Calculated properties

Calculations on rhombohedral RbBrCl2 (R-3m, no. 166) (under biaxial strain of +2% in the (0001) plane) with RS-DDH yield a calculated direct gap Eg,dir of 5.376 eV.